Calculated properties

[DFT (r2SCAN)] reduced-density amorphous InGaZnO4 (ρ = 5.53 g cm⁻³), O atom (bonded to 2 In, 1 Ga and 1 Zn; 2.36 Å from the defect) at an O vacancy (charge 0; the missing O was bonded to 2 In and 1 Ga; nearest metals In at 1.9 Å, In at 2.0 Å, Ga at 2.9 Å, Zn at 3.9 Å and Zn at 4.0 Å) (remark: not checked against measurements; a learned potential made the glass; with the core hole its sign may differ): initial-state O 1s core-level binding energy shift relative to the O average in the defect-free film = 0.10 eV, O 1s binding energy shift in the initial-state approximation, relative to the same atom without the defect = 0.14 eV
[DFT (r2SCAN)] In-Ga-Zn oxide (amorphous, 2:1:1 metal atomic ratio), O atom (bonded to 3 In and 1 Zn; 3.67 Å from the defect) at interstitial H (charge +1; as a hydroxyl; nearest metals Zn at 2.4 Å, Ga at 2.5 Å, In at 2.6 Å, In at 2.7 Å and In at 2.7 Å) (remark: not checked against measurements; a learned potential made the glass; without the cell's charged background, about 0.2 eV higher per unit of positive charge; with the core hole its sign may differ): initial-state O 1s core-level binding energy shift relative to the O average in the defect-free film = -0.02 eV, O 1s binding energy shift in the initial-state approximation, relative to the same atom without the defect = 0.02 eV
[DFT (r2SCAN)] In-Ga-Zn oxide (amorphous, 10:1:1 metal atomic ratio), O atom (bonded to 2 In and 1 Ga; 3.07 Å from the defect) at an O vacancy (charge 0; the missing O was bonded to 3 In; nearest metals In at 1.7 Å, In at 2.1 Å, In at 2.1 Å, In at 3.1 Å and In at 3.6 Å) (remark: not checked against measurements; a learned potential made the glass; with the core hole its sign may differ): initial-state O 1s core-level binding energy shift relative to the O average in the defect-free film = 0.27 eV, O 1s binding energy shift in the initial-state approximation, relative to the same atom without the defect = 0.12 eV
[DFT (r2SCAN)] amorphous In-Ga-Zn oxide (In:Ga:Zn = 1:3:6), O atom (bonded to 1 Ga and 3 Zn; 2.63 Å from the defect) at interstitial H (charge -1; as H on metal; nearest metals Ga at 1.6 Å, Zn at 2.1 Å, In at 2.7 Å, Zn at 3.2 Å and Ga at 3.3 Å) (remark: not checked against measurements; a learned potential made the glass; usually not the lowest form at this charge; includes a lasting rearrangement of the glass; without the cell's charged background, about 0.2 eV higher per unit of positive charge; with the core hole its sign may differ): initial-state O 1s core-level binding energy shift relative to the O average in the defect-free film = 0.11 eV, O 1s binding energy shift in the initial-state approximation, relative to the same atom without the defect = 0.03 eV
[DFT (r2SCAN)] amorphous In-Ga-Zn oxide (In:Ga:Zn = 1:1:4), O atom (bonded to 1 In, 1 Ga and 2 Zn; 2.81 Å from the defect) at an O vacancy holding one H (charge +1; as H on metal; the missing O was bonded to 1 In and 2 Zn; nearest metals Zn at 1.8 Å, In at 2.0 Å, Zn at 3.0 Å, Zn at 3.1 Å and Ga at 3.1 Å) (remark: not checked against measurements; a learned potential made the glass; without the cell's charged background, about 0.2 eV higher per unit of positive charge; with the core hole its sign may differ): initial-state O 1s core-level binding energy shift relative to the O average in the defect-free film = 0.96 eV, O 1s binding energy shift in the initial-state approximation, relative to the same atom without the defect = 0.21 eV
[DFT (r2SCAN)] In-Ga-Zn oxide (amorphous, 2:2:1 metal atomic ratio), O atom (bonded to 4 In; 3.50 Å from the defect) at interstitial H (charge -1; as a hydroxyl; nearest metals Zn at 2.4 Å, In at 2.7 Å, In at 2.8 Å, Ga at 2.9 Å and In at 3.1 Å) (remark: not checked against measurements; a learned potential made the glass; metals trap two of the electrons, and in HSE06 such forms are almost never as stable as charge +1; without the cell's charged background, about 0.2 eV higher per unit of positive charge; with the core hole its sign may differ): initial-state O 1s core-level binding energy shift relative to the O average in the defect-free film = -0.10 eV, O 1s binding energy shift in the initial-state approximation, relative to the same atom without the defect = -0.20 eV
[DFT (r2SCAN)] non-crystalline In-Zn oxide of metal composition In:Zn = 1:3, O atom (bonded to 2 In and 2 Zn; 3.65 Å from the defect) at interstitial H (charge -1; as a hydroxyl; nearest metals Zn at 2.6 Å, In at 2.7 Å, In at 2.8 Å, Zn at 2.9 Å and Zn at 2.9 Å) (remark: not checked against measurements; a learned potential made the glass; it may ionize in a larger cell; metals trap two of the electrons, and in HSE06 such forms are almost never as stable as charge +1; without the cell's charged background, about 0.2 eV higher per unit of positive charge; with the core hole its sign may differ): initial-state O 1s core-level binding energy shift relative to the O average in the defect-free film = -0.56 eV, O 1s binding energy shift in the initial-state approximation, relative to the same atom without the defect = 0.05 eV
[DFT (r2SCAN)] non-crystalline In-Ga oxide of metal composition In:Ga = 1:5, O atom (neighbours Ga at 1.83 Å (which has 4 O), Ga at 1.85 Å (4 O), Ga at 1.98 Å (5 O)), defect-free quenched configuration #1 (remark: not checked against measurements; a learned potential made the glass): initial-state O 1s core-level binding energy shift relative to the O average in the defect-free film = 0.75 eV
[DFT (r2SCAN)] amorphous In-Ga-Zn oxide (In:Ga:Zn = 3:1:1), O atom (bonded to 1 In and 3 Zn; to 1 In and 2 Zn without the defect; 2.64 Å from the defect) at interstitial H (charge -1; as H on metal; nearest metals Zn at 1.7 Å, In at 1.9 Å, Zn at 2.5 Å, Ga at 3.0 Å and In at 3.1 Å) (remark: not checked against measurements; a learned potential made the glass; usually not the lowest form at this charge; without the cell's charged background, about 0.2 eV higher per unit of positive charge; with the core hole its sign may differ): initial-state O 1s core-level binding energy shift relative to the O average in the defect-free film = -0.55 eV, O 1s binding energy shift in the initial-state approximation, relative to the same atom without the defect = -0.26 eV
[DFT (r2SCAN)] non-crystalline In-Zn oxide of metal composition In:Zn = 2:1, O atom (bonded to 1 In and 2 Zn; 3.52 Å from the defect) at an O vacancy holding one H (charge +1; as H on metal; the missing O was bonded to 2 In and 2 Zn; nearest metals In at 2.1 Å, Zn at 2.2 Å, Zn at 2.6 Å, In at 2.6 Å and Zn at 3.3 Å) (remark: not checked against measurements; a learned potential made the glass; without the cell's charged background, about 0.2 eV higher per unit of positive charge; with the core hole its sign may differ): initial-state O 1s core-level binding energy shift relative to the O average in the defect-free film = -0.09 eV, O 1s binding energy shift in the initial-state approximation, relative to the same atom without the defect = 0.12 eV
[DFT (r2SCAN)] amorphous In2O3, interstitial H (charge +1) (remark: not checked against measurements; a learned potential made the glass; without the cell's charged background, about 0.2 eV higher per unit of positive charge; with the core hole its sign may differ; some sites aren't minima in HSE06; some sites include a lasting rearrangement of the glass): average over 16 defect sites of the mean initial-state O 1s core-level binding-energy shift of non-hydroxyl O atoms within 4 Å of the defect, relative to the same atoms without the defect = 0.08 eV, initial-state O 1s ⟨E_B(with defect) − E_B(without defect)⟩ over the same non-OH O atoms within 4 Å of the defect (minimum of 16 sites) = -0.07 eV, ΔBE(O 1s) (initial state, with defect minus without for the same atoms, mean over non-OH O at r ≤ 4 Å from the defect, max over 16 sites) = 0.17 eV
[DFT (r2SCAN)] non-crystalline In-Zn oxide of metal composition In:Zn = 1:2, O atom (bonded to 2 In and 2 Zn; 3.58 Å from the defect) at an O vacancy holding one H (charge +1; as H on metal; the missing O was bonded to 2 In and 2 Zn; nearest metals Zn at 1.9 Å, In at 2.1 Å, In at 2.3 Å, Zn at 2.9 Å and Zn at 3.5 Å) (remark: not checked against measurements; a learned potential made the glass; without the cell's charged background, about 0.2 eV higher per unit of positive charge; with the core hole its sign may differ): initial-state O 1s core-level binding energy shift relative to the O average in the defect-free film = 0.19 eV, O 1s binding energy shift in the initial-state approximation, relative to the same atom without the defect = 0.04 eV
[DFT (r2SCAN)] In-Ga-Zn oxide (amorphous, 4:2:3 metal atomic ratio), O atom (bonded to 1 In, 1 Ga and 1 Zn; 3.32 Å from the defect) at an O vacancy (charge 0; the missing O was bonded to 3 In and 1 Zn; nearest metals In at 1.9 Å, In at 2.2 Å, Zn at 2.3 Å, In at 2.3 Å and Zn at 3.2 Å) (remark: not checked against measurements; a learned potential made the glass; it may ionize in a larger cell; with the core hole its sign may differ): initial-state O 1s core-level binding energy shift relative to the O average in the defect-free film = -0.46 eV, O 1s binding energy shift in the initial-state approximation, relative to the same atom without the defect = -0.11 eV
[DFT (r2SCAN)] In-Ga-Zn oxide (amorphous, 3:1:2 metal atomic ratio), O atom (bonded to 2 In and 1 Ga; 2.72 Å from the defect) at an O vacancy holding one H (charge -1; as H on metal; the missing O was bonded to 2 In and 1 Ga; nearest metals Ga at 1.8 Å, In at 2.2 Å, In at 2.4 Å, Ga at 3.4 Å and Zn at 3.5 Å) (remark: not checked against measurements; a learned potential made the glass; it may ionize in a larger cell; metals trap two of the electrons, and in HSE06 such forms are almost never as stable as charge +1; without the cell's charged background, about 0.2 eV higher per unit of positive charge; with the core hole its sign may differ): initial-state O 1s core-level binding energy shift relative to the O average in the defect-free film = -0.36 eV, O 1s binding energy shift in the initial-state approximation, relative to the same atom without the defect = 0.09 eV
[DFT (r2SCAN)] Ga2O3 in the amorphous state, O atom (bonded to 3 Ga; 3.67 Å from the defect) at an O vacancy (charge +2; the missing O was bonded to 3 Ga; nearest metals Ga at 2.4 Å, Ga at 2.4 Å, Ga at 3.0 Å, Ga at 3.2 Å and Ga at 3.5 Å) (remark: not checked against measurements; a learned potential made the glass; includes a lasting rearrangement of the glass; without the cell's charged background, about 0.2 eV higher per unit of positive charge; with the core hole its sign may differ): initial-state O 1s core-level binding energy shift relative to the O average in the defect-free film = 0.47 eV, O 1s binding energy shift in the initial-state approximation, relative to the same atom without the defect = 0.09 eV
[DFT (r2SCAN)] amorphous In-Ga-Zn oxide (In:Ga:Zn = 4:1:1), O atom (bonded to 4 In; 2.89 Å from the defect) at an O vacancy holding two H (charge 0; as two H on metals; the missing O was bonded to 3 In and 1 Zn; nearest metals In at 2.1 Å, In at 2.1 Å, In at 2.1 Å, In at 3.3 Å and In at 3.8 Å) (remark: not checked against measurements; a learned potential made the glass; includes a lasting rearrangement of the glass; with the core hole its sign may differ): initial-state O 1s core-level binding energy shift relative to the O average in the defect-free film = 0.03 eV, O 1s binding energy shift in the initial-state approximation, relative to the same atom without the defect = -0.03 eV
[DFT (r2SCAN)] non-crystalline In-Ga oxide of metal composition In:Ga = 3:1, O atom (bonded to 4 In; 3.90 Å from the defect) at interstitial H (charge -1; as a hydroxyl; nearest metals In at 2.6 Å, In at 2.6 Å, In at 2.7 Å, Ga at 2.8 Å and Ga at 2.9 Å) (remark: not checked against measurements; a learned potential made the glass; it may ionize in a larger cell; metals trap two of the electrons, and in HSE06 such forms are almost never as stable as charge +1; without the cell's charged background, about 0.2 eV higher per unit of positive charge; with the core hole its sign may differ): initial-state O 1s core-level binding energy shift relative to the O average in the defect-free film = 0.52 eV, O 1s binding energy shift in the initial-state approximation, relative to the same atom without the defect = 0.00 eV
[DFT (r2SCAN)] amorphous In-Zn oxide (In:Zn = 1:1), O atom (bonded to 3 In and 1 Zn; 3.53 Å from the defect) at interstitial H (charge +1; as a hydroxyl; nearest metals In at 2.6 Å, Zn at 2.6 Å, In at 2.7 Å, In at 2.9 Å and In at 3.0 Å) (remark: not checked against measurements; a learned potential made the glass; includes a lasting rearrangement of the glass; without the cell's charged background, about 0.2 eV higher per unit of positive charge; with the core hole its sign may differ): initial-state O 1s core-level binding energy shift relative to the O average in the defect-free film = -0.02 eV, O 1s binding energy shift in the initial-state approximation, relative to the same atom without the defect = 0.25 eV
[DFT (r2SCAN)] In-Ga-Zn oxide (amorphous, 1:3:2 metal atomic ratio), O atom (bonded to 1 In, 1 Ga and 1 Zn; 3.26 Å from the defect) at an O vacancy (charge 0; the missing O was bonded to 1 In and 2 Ga; nearest metals Ga at 1.5 Å, Ga at 1.6 Å, In at 2.7 Å, Zn at 3.3 Å and In at 3.5 Å) (remark: not checked against measurements; a learned potential made the glass; with the core hole its sign may differ): initial-state O 1s core-level binding energy shift relative to the O average in the defect-free film = -0.08 eV, O 1s binding energy shift in the initial-state approximation, relative to the same atom without the defect = -0.22 eV
[DFT (r2SCAN)] In-Ga-Zn oxide (amorphous, 5:1:6 metal atomic ratio), O atom (bonded to 1 In and 3 Zn; 2.53 Å from the defect) (the higher in shift of 2 such) at interstitial H (charge -1; as H on metal; nearest metals In at 1.9 Å, Zn at 1.9 Å, Zn at 2.4 Å, In at 2.5 Å and Ga at 3.2 Å) (remark: not checked against measurements; a learned potential made the glass; usually not the lowest form at this charge; without the cell's charged background, about 0.2 eV higher per unit of positive charge; with the core hole its sign may differ): initial-state O 1s core-level binding energy shift relative to the O average in the defect-free film = -0.45 eV, O 1s binding energy shift in the initial-state approximation, relative to the same atom without the defect = -0.02 eV
[DFT (r2SCAN)] non-crystalline Ga-Zn oxide of metal composition Ga:Zn = 5:1, O atom (bonded to 1 Ga and 3 Zn; 2.62 Å from the defect) at an O vacancy (charge +2; the missing O was bonded to 2 Ga and 2 Zn; nearest metals Ga at 2.2 Å, Ga at 2.4 Å, Zn at 2.5 Å, Zn at 2.7 Å and Ga at 3.0 Å) (remark: not checked against measurements; a learned potential made the glass; includes a lasting rearrangement of the glass; without the cell's charged background, about 0.2 eV higher per unit of positive charge; with the core hole its sign may differ): initial-state O 1s core-level binding energy shift relative to the O average in the defect-free film = 0.60 eV, O 1s binding energy shift in the initial-state approximation, relative to the same atom without the defect = 0.51 eV
[DFT (r2SCAN)] In-Ga-Zn oxide (amorphous, 2:1:2 metal atomic ratio), O atom (bonded to 1 In, 1 Ga and 2 Zn; to 1 In, 1 Ga and 1 Zn without the defect; 3.46 Å from the defect) at an O vacancy holding one H (charge +1; as H on metal; the missing O was bonded to 1 In and 2 Ga; nearest metals Ga at 2.1 Å, Ga at 2.4 Å, In at 2.7 Å, Zn at 3.2 Å and Zn at 3.2 Å) (remark: not checked against measurements; a learned potential made the glass; without the cell's charged background, about 0.2 eV higher per unit of positive charge; with the core hole its sign may differ): initial-state O 1s core-level binding energy shift relative to the O average in the defect-free film = 0.46 eV, O 1s binding energy shift in the initial-state approximation, relative to the same atom without the defect = 0.96 eV
[DFT (r2SCAN)] In-Ga-Zn oxide (amorphous, 1:1:2 metal atomic ratio), O atom (bonded to 2 In and 2 Zn; 3.87 Å from the defect) at an O vacancy holding one H (charge +1; as H on metal; the missing O was bonded to 3 In and 1 Zn; nearest metals Zn at 1.9 Å, In at 2.2 Å, In at 2.3 Å, In at 2.7 Å and Zn at 3.6 Å) (remark: not checked against measurements; a learned potential made the glass; includes a lasting rearrangement of the glass; without the cell's charged background, about 0.2 eV higher per unit of positive charge; with the core hole its sign may differ): initial-state O 1s core-level binding energy shift relative to the O average in the defect-free film = -0.28 eV, O 1s binding energy shift in the initial-state approximation, relative to the same atom without the defect = -0.25 eV
[DFT (r2SCAN)] non-crystalline In-Ga oxide of metal composition In:Ga = 1:2, O atom (bonded to 1 In and 2 Ga; 3.76 Å from the defect) at interstitial H (charge +1; as a hydroxyl; nearest metals Ga at 2.3 Å, In at 2.5 Å, In at 2.5 Å, Ga at 2.7 Å and Ga at 2.9 Å) (remark: not checked against measurements; a learned potential made the glass; without the cell's charged background, about 0.2 eV higher per unit of positive charge; with the core hole its sign may differ): initial-state O 1s core-level binding energy shift relative to the O average in the defect-free film = 0.36 eV, O 1s binding energy shift in the initial-state approximation, relative to the same atom without the defect = -0.02 eV